Calculated properties

monoclinic BIn₅N₅P in Cm
functional: r²SCAN
volume: 15.4 Å³ per atom

triclinic palladium platinum silicide PdPt₃Si₄ in P-1
functional: HISS
theoretical band gap: 0.00 eV